scalar-relativistic CCSD(T) gives an isolated pair of neutral Li and Ga atoms (lowest electronic state found, classical scattering by the repulsive part of the potential, by centre-of-mass energy) (remark: not checked against measurements) a σ$_m$ at 100 eV of 1.63 Å², a σ$_m$ at 300 eV of 0.823 Å², a σ$_m$ at 1000 eV of 0.324 Å² and a σ$_m$ at 3000 eV of 0.124 Å².

scalar-relativistic Hartree-Fock gives an isolated pair of neutral Hg and Pb atoms (lowest electronic state found, relative to the separate atoms) (remark: not checked against measurements; lacks spin-orbit coupling, which matters here) an energy relative to the separated atoms at R = 1.2 Å of 181.4 eV, an energy relative to the separated atoms at R = 1.3 Å of 119.8 eV, an energy relative to the separated atoms at R = 1.4 Å of 78.98 eV, an energy relative to the separated atoms at R = 1.5 Å of 52.08 eV, an energy relative to the separated atoms at R = 1.6 Å of 34.47 eV and an energy relative to the separated atoms at R = 1.8 Å of 15.22 eV.

HSE06 on r²SCAN geometries gives an O atom (bonded to 1 In and 2 Ga at 1.83 to 2.18 Å) in amorphous InGaZnO_x (In/Ga/Zn molar ratio 1/2/1) (melt-quench model no. 3, without defects) (remark: such values missed their lab check; a learned potential made the glass) a ¹⁷O QCC (C_Q) of 5.51 MHz.

hybrid DFT (HSE06) predicts that Cu on Ti's site in tetragonal SrTiO3 in I4/mcm (charge -2, spin 1/2, about C1 symmetry, nucleus: Ti with 6 O at 1.86 to 2.06 Å, 3.84 Å from the atom with the most spin, mean of 2 alike) (remark: hardly checked against measurements for such a metal; some of the distortion may be the host's own) has an isotropic HFCC of titanium-47 of -5.86 MHz and an A$_{dip}$(⁴⁷Ti) (A∥ = A$_{iso}$ + 2A_dip) of -0.81 MHz.

r²SCAN+rVV10 gives a zero-bias junction of FE HfO$_2$(001) (Pca2_1) with N-terminated ZrN(111) on both sides (t$_{FE}$ = 8 cation layers, B1-ZrN strained to the FE lattice, abrupt monodomain model, P vs. cubic fluorite) (remark: not checked against measurements; the electrode is strained by up to 6.9%; an electrode reconstructed) a zero-field P$_z$ of the mid-film structure (cubic fluorite reference) of 67.1 μC cm⁻², a D (mid-film) of 70.1 μC cm⁻² and a through-thickness strain in the middle of the film relative to bulk strained to the same in-plane lattice of -0.5 %.

r²SCAN+rVV10 predicts that the band of the antisymmetric deformation of CH3 bonded to Si (6 modes per cell) at the reacting site after the step Si-H* + SiMe3(NMe2) → Si-SiMe3* + HNMe2 on Si(110) with a full monolayer of H in on-top sites (supercell cross-section 1.3 nm²) (remark: not checked against measurements; this method's intensities are noisy on Si and Ge, and weak ones by twofold or more; the product may have lower forms) has an out-of-plane IR intensity per cell of 3.6 km/mol.

r²SCAN+rVV10 predicts that pseudomorphic Ni on Mo(100) (2 monolayers) (remark: the slab's magnetism may be an artefact) has a vacuum level relative to the Fermi level of 4.10 eV, a nearest-neighbor distance from the first layer to substrate Mo of 2.53 angstrom, a mean Bader charge per first-layer atom of -0.36 e, an abs(μ$_{spin}$) per atom (Hirshfeld, top layer) of 0.01 Bohr magnetons and a d-band center (ε$_d$) of the topmost layer relative to E$_F$ of -1.24 eV.

HSE06 on r²SCAN geometries predicts that an O atom (bonded to 1 In and 3 Ga; 3.74 Å from the defect) at interstitial H (charge +1; as a hydroxyl; nearest metals Ga at 2.3 Å, Ga at 2.5 Å, Ga at 2.5 Å, In at 2.6 Å and Zn at 3.0 Å) in amorphous InGaZnO_x (In/Ga/Zn molar ratio 2/2/1) (remark: such values missed their lab check; a learned potential made the glass) has a ¹⁷O QCC (C_Q) of 2.95 MHz.

PBE0-D3(BJ)//ωB97X-D3(BJ) predicts that gaseous CH2=CF (name: 1-fluorovinyl radical) has an adiabatic ionization energy (AIE) of 8.83 eV.

scalar-relativistic r²SCAN predicts that an isolated pair of neutral Sb and Hg atoms (lowest electronic state found, positive if the Hg end is positive) has a dipole moment with the atoms 0.9 Å apart of 1.60 D, a dipole moment with the atoms 1 Å apart of -2.19 D, a dipole moment with the atoms 1.1 Å apart of -0.90 D, a dipole moment with the atoms 1.2 Å apart of -0.29 D, a dipole moment with the atoms 1.3 Å apart of -0.15 D and a dipole moment with the atoms 1.4 Å apart of 0.36 D.

r²SCAN + transition-state theory with r²SCAN vibrations predicts that a single ruthenium adatom on the ruthenium/silicon-terminated (110) face of CsCl-structured RuSi (bulk-truncated surface) (remark: this method missed its lab check on pure metals' adatoms; its lowest form is Ru on Si's site plus Si adatom; uses lower magnetic states in which it wasn't relaxed) has a log10 D$_{defect}$ (cm²/s) at 300 °C, ⊥ [001] of -14.2, a log10 of the surface diffusion coefficient for mass transport times layer thickness, δD_s in cm³/s, at 100 °C across [001] for the stoichiometric crystal of -68.9, a log10 of the surface diffusion coefficient for mass transport times layer thickness, δD_s in cm³/s, at 300 °C across [001] for the stoichiometric crystal of -48.0 and a log10 of the surface diffusion coefficient for mass transport times layer thickness, δD_s in cm³/s, at 400 °C across [001] for the stoichiometric crystal of -42.2.

DFT (r2SCAN) gives the asymmetric (7 $\bar{1}$ 2)/(5 $\bar{3}$ $\bar{2}$) GB (θ = 51°) in TiSi with the FeB structure (remark: a lower structure may exist) an area-normalized excess volume of 0.17 angstrom, a shortest Si–Si interatomic distance of 2.26 angstrom, a shortest Si–Ti interatomic distance of 2.42 angstrom and a shortest Ti–Ti interatomic distance of 2.65 angstrom.